PBE predicts that stannite Cu<sub>2</sub>HgSiTe<sub>4</sub> [No. 121] (-0.75% [110] uniaxial strain) has a strain energy E<sub>s</sub> of 0.329 meV atom⁻¹. CHGNet 0.3.0 (machine-learned potential) predicts that GaBAs<sub>2</sub> [No. 160] (+2% biaxial strain in (10-10), no Poisson relaxation) has a strain energy E<sub>s</sub> of 7.318 meV atom⁻¹ and a mean in-plane normal stress in the tension-positive convention of 2.991 GPa. MACE-MPA-0+D3(BJ) (machine-learned potential) gives Rb<sub>3</sub>Ge<sub>3</sub>Br<sub>2</sub>ClI<sub>6</sub> [No. 8] (ε<sub>biax</sub> = +1.5% in the (001) plane) a strain energy E<sub>s</sub> of 1.210 meV atom⁻¹ and a mean in-plane normal stress in the tension-positive convention of 0.322 GPa. r2SCAN predicts that wurtzite ZnTe [No. 186] (uniaxial ε_[0001] = -3%, ε<sub>⊥</sub> = 0) has a strain energy E<sub>s</sub> of 9.123 meV atom⁻¹ and a uniaxial stress σ (positive in tension) of -3.320 GPa. MEAM (force field) gives Co [Fm-3m] (-0.5% biaxial strain in the (110) plane) a strain energy E<sub>s</sub> of 0.614 meV atom⁻¹ and a mean in-plane normal stress in the tension-positive convention of -1.786 GPa. PBE predicts that ordered Ga<sub>0.25</sub>Al<sub>0.75</sub>N [No. 166] (ε<sub>biax</sub> = -1.5% in the (11-20) plane) has a strain energy E<sub>s</sub> of 7.912 meV atom⁻¹ and a mean in-plane normal stress in the tension-positive convention of -9.712 GPa. RPBE predicts that SnCSi6 [P-42m] (+2.25% uniaxial strain along [001], other dimensions held) has a strain energy E<sub>s</sub> of 3.948 meV atom⁻¹ and a uniaxial stress σ (positive in tension) of 2.970 GPa. PBEsol predicts that La2ScAlO6 [I4/m] (+3% biaxial strain in the (001) plane, other dimensions held) has a strain energy E<sub>s</sub> of 23.28 meV atom⁻¹ and a mean in-plane normal stress in the tension-positive convention of 10.02 GPa. MACE-MPA-0 (machine-learned potential) gives rhombohedral LaAlO<sub>3</sub> [No. 167] (uniaxial ε_[1-100] = +2.4%, ε<sub>⊥</sub> = 0) a strain energy E<sub>s</sub> of 6.701 meV atom⁻¹ and a uniaxial stress σ (positive in tension) of 7.871 GPa. PBEsol predicts that WMoO6 [P4cc] (+2% biaxial strain in the (110) plane) has a strain energy E<sub>s</sub> of 6.091 meV atom⁻¹ and a mean in-plane normal stress in the tension-positive convention of 2.872 GPa. BLYP gives Zr<sub>2</sub>GeSiS<sub>2</sub> [No. 115] (ε<sub>biax</sub> = -1.6% in the (001) plane) a strain energy E<sub>s</sub> of 7.043 meV atom⁻¹ and a mean in-plane normal stress in the tension-positive convention of -3.713 GPa. PET-OMat-S (machine-learned potential) predicts that SiGe<sub>2</sub>N<sub>4</sub> [No. 122] (ε<sub>biax</sub> = -0.5% in the (001) plane) has a strain energy E<sub>s</sub> of 0.506 meV atom⁻¹ and a mean in-plane normal stress in the tension-positive convention of -1.509 GPa. PBE gives ordered Ga<sub>0.5</sub>Al<sub>1.5</sub>S<sub>3</sub> [No. 146] (ε<sub>biax</sub> = +1.6% in the (0001) plane) a strain energy E<sub>s</sub> of 5.427 meV atom⁻¹ and a mean in-plane normal stress in the tension-positive convention of 3.083 GPa. MACE-MPA-0 (machine-learned potential) predicts that willemite-II Si3N4 [I-43d] (+1.5% biaxial strain in the (111) plane) has a strain energy E<sub>s</sub> of 8.121 meV atom⁻¹ and a mean in-plane normal stress in the tension-positive convention of 8.706 GPa. PBE predicts that the scandium tantalum niobium oxide Sc<sub>2</sub>TaNbO<sub>8</sub> [No. 3] (-0.75% [001] uniaxial strain) has a strain energy E<sub>s</sub> of 0.432 meV atom⁻¹ and a uniaxial stress σ (positive in tension) of -1.550 GPa. PET-OMAD-S (machine-learned potential) predicts that CdZnS2 [P3m1] (-1% biaxial strain in the (11-20) plane) has a strain energy E<sub>s</sub> of 1.440 meV atom⁻¹ and a mean in-plane normal stress in the tension-positive convention of -1.036 GPa. PET-OMat-S (machine-learned potential) predicts that Al2PAs [R3m] (+1% biaxial strain in the (0001) plane, other dimensions held) has a strain energy E<sub>s</sub> of 2.516 meV atom⁻¹ and a mean in-plane normal stress in the tension-positive convention of 1.770 GPa. rev-vdW-DF2 gives h-BN [No. 194] ([1-100]–[11-20] shear strain: +3.6%) a strain energy E<sub>s</sub> of 12.34 meV atom⁻¹ and a shear stress component of 12.23 GPa. PBE gives the niobium tungsten ruthenium oxide Nb<sub>2</sub>WRuO<sub>8</sub> [No. 35] (ε<sub>biax</sub> = -1% in the (001) plane) a strain energy E<sub>s</sub> of 3.322 meV atom⁻¹ and a mean in-plane normal stress in the tension-positive convention of -4.323 GPa. PET-OMat-S (machine-learned potential) gives Li8GeO6 [P63cm] (-1% uniaxial strain along [1-100]) a strain energy E<sub>s</sub> of 0.361 meV atom⁻¹ and a uniaxial stress σ (positive in tension) of -1.224 GPa. PBEsol predicts that ordered Sc<sub>0.75</sub>Al<sub>0.25</sub>N [No. 123] (-2.4% [110] uniaxial strain) has a strain energy E<sub>s</sub> of 7.756 meV atom⁻¹ and a uniaxial stress σ (positive in tension) of -10.04 GPa. MACE-MPA-0 (machine-learned potential) gives CuGaAsCl [No. 9] (+0.75% [010] uniaxial strain) a strain energy E<sub>s</sub> of 0.104 meV atom⁻¹ and a uniaxial stress σ (positive in tension) of 0.173 GPa. PBEsol predicts that the yttrium scandium indium nitride Y<sub>2</sub>Sc<sub>4</sub>InN<sub>7</sub> [No. 107] ([100]–[001] shear strain: +0.75%) has a strain energy E<sub>s</sub> of 0.287 meV atom⁻¹ and a shear stress component of 0.998 GPa. PBE gives intermetallic IrAl<sub>5</sub>Cu [No. 187] (ε<sub>biax</sub> = +1.5% in the (0001) plane) (remark: doubtful) a strain energy E<sub>s</sub> of 2.782 meV atom⁻¹. r2SCAN predicts that MgAl3 [Cmmm] (-1.5% biaxial strain in the (001) plane) (remark: doubtful) has a strain energy E<sub>s</sub> of 3.876 meV atom⁻¹. CHGNet 0.3.0 (machine-learned potential) predicts that the vanadium niobium selenide VNbSe<sub>4</sub> [No. 65] (ε<sub>biax</sub> = +2% in the (001) plane) has a strain energy E<sub>s</sub> of 6.940 meV atom⁻¹ and a mean in-plane normal stress in the tension-positive convention of 2.191 GPa. MACE-MPA-0 (machine-learned potential) gives Ni<sub>2</sub>SiO<sub>4</sub> spinel (ε<sub>biax</sub> = +1.2% in the (111) plane) a strain energy E<sub>s</sub> of 3.492 meV atom⁻¹ and a mean in-plane normal stress in the tension-positive convention of 4.723 GPa. MACE-MPA-0+D3(BJ) (machine-learned potential) predicts that the tungsten molybdenum sulfide WMo<sub>2</sub>S<sub>6</sub> [No. 8] (-1.5% [010] uniaxial strain) has a strain energy E<sub>s</sub> of 3.597 meV atom⁻¹ and a uniaxial stress σ (positive in tension) of -4.404 GPa. LDA predicts that MnVNP [No. 9] (+1.6% biaxial strain in (001), no Poisson relaxation) has a strain energy E<sub>s</sub> of 6.847 meV atom⁻¹ and a mean in-plane normal stress in the tension-positive convention of 6.355 GPa. PET-OMAD-S+D3(BJ) (machine-learned potential) predicts that In<sub>3</sub>GaTe<sub>2</sub>Se<sub>2</sub> [No. 156] (ε<sub>biax</sub> = +1% in the (0001) plane) has a strain energy E<sub>s</sub> of 1.399 meV atom⁻¹ and a mean in-plane normal stress in the tension-positive convention of 0.746 GPa. r2SCAN predicts that the indium gallium aluminum antimonide In<sub>2</sub>Ga<sub>3</sub>AlSb<sub>6</sub> [No. 8] ([010]–[100] shear strain: +3.6%) has a strain energy E<sub>s</sub> of 3.772 meV atom⁻¹ and a shear stress component of 1.066 GPa. MACE-MPA-0 (machine-learned potential) predicts that a 2D sheet of InAsS<sub>4</sub> (biaxial strain ε<sub>∥</sub> = +2%) has a strain energy E<sub>s</sub> of 5.876 meV atom⁻¹ and an average in-plane stress σ<sub>2D</sub> (+ tensile, − compressive) of 1.193 N/m.